orthorhombic AlNiRhY₂ (No. 44), (100)-oriented surface, d_slab = 4.1 Å / mBEEF / work function: 3.30 eV
monoclinic C₂La₂O (No. 15), (010)-oriented surface, d_slab = 4.3 Å / DFT (PBEsol) / work function: 1.82 eV
Ni₂PdPt, (11-20)-oriented film, thickness: approx. 8 Å / DFT (PBEsol) / work function: 4.94 eV
tetragonal BaGe₃Rh (No. 107), (100)-oriented surface, d_slab = 11.3 Å / DFT (PBEsol) / work function: 3.65 eV
cubic BiRb₃, (110)-oriented surface, d_slab = 9.5 Å / r2SCAN+SOC (remark: doubtful) / work function: 2.44 eV
trigonal Ga₂Y₃Zn (No. 164), (10-10)-oriented surface, d_slab = 8.6 Å / DFT (r2SCAN) / work function: 3.37 eV
tetragonal CuGa₄Y₅ (No. 123), (101)-oriented surface, d_slab = 10.2 Å / hybrid DFT (HSE06) / work function: 3.66 eV
trigonal Co₃Fe₂Ge (No. 164), (10-10)-oriented surface, d_slab = 10.3 Å / HISS / work function: 3.72 eV